Formula; Case; Method; Shortest Ni–F bond length, q = +2 [Å]; Shortest Ni–F bond length, q = +1 [Å]; Shortest Ni–F bond length, q = 0 [Å]; Shortest Ni–F bond length, q = -1 [Å]
rutile magnesium fluoride; nickel interstitial (Ni_{i}); HSE06; 1.90; 1.92; 1.83; 2.17